Calculated properties

Crystal  Symmetry  Case  Functional  Remark  Magnetic moment per atom [Bohr magnetons per atom]
HfVO4 (001) surface  No. 47  thickness t = 10.0 Å  DFT (PBEsol)  -  0.17
Co2GaGe  Fm-3m  (110) surface, 8.1 Å film  r2SCAN meta-GGA  -  0.27
Mg4NiO5  C2/m  (100) surface, 12.8 Å film  HISS  -  0.20
Mn2V2Cr3Ru  Pmmm  -  r2SCAN meta-GGA  doubtful  0.28
CoPt2  No. 139  -  LDA+SOC  -  0.81
CoPdNi2  No. 123  -  r2SCAN meta-GGA  -  0.92
FePt (iron platinum)  No. 12  (100) facet, thickness t = 13.0 Å  r2SCAN meta-GGA  -  1.78
ZrMnZn4  F-43m  -  DFT-LDA  -  0.17
TlMnCl3  Pnma  -  HSE06 hybrid DFT  -  1.00
RuIr2Co (100) surface  No. 139  thickness t = 3.7 Å  HSE06 hybrid DFT  -  1.06
CrZrTaC3 (010) surface  No. 44  thickness t = 8.9 Å  HSEsol  -  0.44
DyFe4Si2  No. 136  -  DFT (PBEsol)  -  1.21